Computed values

r²SCAN gives a lattice vacancy in face-centered cubic Rh (remark: the same calculation in PBEsol missed its lab check) a relaxation volume of -4.9 Å^3, a formation energy sensitivity to equibiaxial tensile strain in the (111) plane, ∂E_form/∂ε of 126 meV/% and a dE_f/dε (uniaxial stress ∥ [100], tensile ε > 0) of 33 meV/%.